iron(II) telluride (FeTe) in I$\bar{4}$m2 by r2SCAN => formation enthalpy 0.05 eV/atom
ScPt$_{2}$Al in P6$_{3}$/mmc by r2SCAN => formation enthalpy -1.25 eV/atom
lithium hexahydroxoplatinate(IV) (Li$_{2}$Pt(OH)$_{6}$) in C2 by r2SCAN+rVV10 => formation enthalpy -1.25 eV/atom
Mg$_{3}$Au in P2$_{1}$3 by r2SCAN => formation enthalpy -0.15 eV/atom